- ZrSSe (Pmn21, No. 31), 2D slab, 5L: HSE06+D3 mean distance to the nearest neighbour 2.591 Å
- Ag2V3 (I4/mmm, No. 139), (110) surface, slab thickness = 6.4 Å: r²SCAN mean distance to the nearest neighbour 2.538 Å, distance between the film's outermost nuclei 4.278 Å, shortest distance between two atoms 2.378 Å
- NbPt (Pmma), (100) surface, 6.9 Å film: r²SCAN mean distance to the nearest neighbour 2.739 Å, distance between the film's outermost nuclei 4.542 Å, shortest distance between two atoms 2.738 Å
- DySBr (Pmmn, No. 59), 2D slab, 2L: rVV10 mean distance to the nearest neighbour 2.775 Å, height between the outermost atoms 14.25 Å, mean spacing of the layers 7.980 Å
- Ir4Ti4Zr5 (I4/m, No. 87), (101) surface, slab thickness = 11.9 Å: r²SCAN mean distance to the nearest neighbour 2.579 Å, distance between the film's outermost nuclei 10.74 Å, shortest distance between two atoms 2.433 Å
- CoBaSi2, slab model of the (100) surface, ~10 Å thick, indexed on the ordered crystal's axes, outermost Ba replaced by Sr: GGA-PBEsol mean distance to the nearest neighbour 2.511 Å, height between the outermost atoms 8.143 Å, distance from a replaced site to the nearest atom of the rest of the film 3.213 Å
- scandium dioxide (C2/m, No. 12), (010) surface, slab thickness = 10.1 Å: HSE mean distance to the nearest neighbour 1.839 Å, distance between the film's outermost nuclei 8.538 Å, shortest distance between two atoms 1.417 Å
- Hg2SeTe (P-4m2, No. 115), (100) surface, slab thickness = 6.7 Å: r²SCAN mean distance to the nearest neighbour 2.690 Å, distance between the film's outermost nuclei 4.999 Å, shortest distance between two atoms 2.630 Å
- CuV5 (Cmmm, No. 65), (010) surface, slab thickness = 12.0 Å: r²SCAN mean distance to the nearest neighbour 2.464 Å, distance between the film's outermost nuclei 9.995 Å, shortest distance between two atoms 2.402 Å
- silver selenide (Pnma, No. 62), (001) surface, slab thickness = 13.8 Å: GGA-PBEsol mean distance to the nearest neighbour 2.612 Å, distance between the film's outermost nuclei 11.63 Å, shortest distance between two atoms 2.519 Å
- CuHf2Ge (P21/m, No. 11), (100) surface, slab thickness = 9.9 Å: GGA-PBEsol mean distance to the nearest neighbour 2.564 Å, distance between the film's outermost nuclei 7.489 Å, shortest distance between two atoms 2.444 Å
- La5Au (P4/mmm), (110) surface, 5.3 Å film: r²SCAN mean distance to the nearest neighbour 3.263 Å, distance between the film's outermost nuclei 2.874 Å, shortest distance between two atoms 3.038 Å
- CuZrSi (Pnma, No. 62), (001) surface, slab thickness = 3.6 Å: r²SCAN mean distance to the nearest neighbour 2.436 Å, distance between the film's outermost nuclei 2.277 Å, shortest distance between two atoms 2.297 Å
- Ru2HfGe (Fm-3m, No. 225), (110) surface, slab thickness = 8.8 Å: r²SCAN mean distance to the nearest neighbour 2.631 Å, distance between the film's outermost nuclei 6.721 Å, shortest distance between two atoms 2.590 Å
- Sn2CuSr, slab model of the (001) surface, ~9 Å thick, outermost Sn replaced by Pb: GGA-PBEsol mean distance to the nearest neighbour 2.798 Å, height between the outermost atoms 7.607 Å, distance from a replaced site to the nearest atom of the rest of the film 2.632 Å
- Au2Pt (P-3m1, No. 164), (0001) surface, slab thickness = 14.1 Å: r²SCAN mean distance to the nearest neighbour 2.851 Å, distance between the film's outermost nuclei 11.85 Å, shortest distance between two atoms 2.851 Å